Crystal	Symmetry	Functional	Result
triclinic Zr₇MgO₁₅	No. 2	r2SCAN meta-GGA	calculated density 5.66 g/cm^3; energy relative to the most stable decomposition products 69 meV/atom; crystal binding energy relative to isolated atoms 7.25 eV per atom
cubic AlNb₆Ta	No. 200	r2SCAN meta-GGA	E_f -0.14 eV per atom